According to r2SCAN+rVV10, Hg2GeSe4 [I-4] has a vib. free energy (50 K) of 22 meV per atom, a vib. free energy (100 K) of 14 meV per atom, a vib. free energy (200 K) of -14 meV per atom, a vib. free energy (298 K) of -54 meV per atom, a vib. free energy (600 K) of -219 meV per atom and a vib. free energy (1000 K) of -498 meV per atom.
According to r2SCAN+rVV10, In2Te2S [Imm2] has a vib. free energy (50 K) of 22 meV per atom, a vib. free energy (100 K) of 15 meV per atom, a vib. free energy (200 K) of -14 meV per atom, a vib. free energy (298 K) of -53 meV per atom, a vib. free energy (600 K) of -218 meV per atom and a vib. free energy (1000 K) of -497 meV per atom.
According to r2SCAN+U, Rb2Na4Co2O5 [P42/mnm] has a vib. free energy (50 K) of 42 meV per atom, a vib. free energy (100 K) of 38 meV per atom, a vib. free energy (200 K) of 21 meV per atom, a vib. free energy (298 K) of -6 meV per atom, a vib. free energy (600 K) of -130 meV per atom and a vib. free energy (1000 K) of -352 meV per atom.
According to r2SCAN+U, NiCrO(PO4) [C2/c] has a vib. free energy (50 K) of 89 meV per atom, a vib. free energy (100 K) of 88 meV per atom, a vib. free energy (200 K) of 82 meV per atom, a vib. free energy (298 K) of 70 meV per atom, a vib. free energy (600 K) of 1 meV per atom and a vib. free energy (1000 K) of -143 meV per atom.
At the r²SCAN level, hexagonal lanthanum oxysulfide [P-3m1] shows a vib. free energy (50 K) of 43 meV per atom, a vib. free energy (100 K) of 41 meV per atom, a vib. free energy (200 K) of 27 meV per atom, a vib. free energy (298 K) of 4 meV per atom, a vib. free energy (600 K) of -108 meV per atom and a vib. free energy (1000 K) of -314 meV per atom.
According to r²SCAN, CaVOSe2 [C2/m] has a vib. free energy (50 K) of 39 meV per atom, a vib. free energy (100 K) of 36 meV per atom, a vib. free energy (200 K) of 19 meV per atom, a vib. free energy (298 K) of -7 meV per atom, a vib. free energy (600 K) of -130 meV per atom and a vib. free energy (1000 K) of -351 meV per atom.
According to r2SCAN+U, ScCrV2O6 [P1] has a vib. free energy (50 K) of 72 meV per atom, a vib. free energy (100 K) of 72 meV per atom, a vib. free energy (200 K) of 66 meV per atom, a vib. free energy (298 K) of 54 meV per atom, a vib. free energy (600 K) of -19 meV per atom and a vib. free energy (1000 K) of -170 meV per atom.
According to r²SCAN, ZrSi2 [Cmcm] has a vib. free energy (50 K) of 48 meV per atom, a vib. free energy (100 K) of 47 meV per atom, a vib. free energy (200 K) of 37 meV per atom, a vib. free energy (298 K) of 17 meV per atom, a vib. free energy (600 K) of -82 meV per atom and a vib. free energy (1000 K) of -271 meV per atom.
According to r2SCAN+rVV10, La4N2S3 [C2/m] has a vib. free energy (50 K) of 39 meV per atom, a vib. free energy (100 K) of 36 meV per atom, a vib. free energy (200 K) of 19 meV per atom, a vib. free energy (298 K) of -8 meV per atom, a vib. free energy (600 K) of -131 meV per atom and a vib. free energy (1000 K) of -353 meV per atom.
According to r²SCAN, gold oxychloride [R-3] has a vib. free energy (50 K) of 51 meV per atom, a vib. free energy (100 K) of 47 meV per atom, a vib. free energy (200 K) of 30 meV per atom, a vib. free energy (298 K) of 5 meV per atom, a vib. free energy (600 K) of -110 meV per atom and a vib. free energy (1000 K) of -320 meV per atom.
At the r2SCAN+rVV10 level, In(SeO3)Cl [Pbca] shows a vib. free energy (50 K) of 58 meV per atom, a vib. free energy (100 K) of 55 meV per atom, a vib. free energy (200 K) of 42 meV per atom, a vib. free energy (298 K) of 20 meV per atom, a vib. free energy (600 K) of -84 meV per atom and a vib. free energy (1000 K) of -278 meV per atom.
At the r2SCAN+rVV10 level, hafnium nitride iodide [R-3m] shows a vib. free energy (50 K) of 48 meV per atom, a vib. free energy (100 K) of 45 meV per atom, a vib. free energy (200 K) of 28 meV per atom, a vib. free energy (298 K) of 3 meV per atom, a vib. free energy (600 K) of -115 meV per atom and a vib. free energy (1000 K) of -328 meV per atom.